Ga8Te5Se2S in Pm / HSE06+D3(BJ) (remark: doubtful: it includes the strain energy of another functional's geometry) / energy of mixing from Ga8Te5Se3 and Ga8Te5S3 in the Pm structure 2.127 meV/atom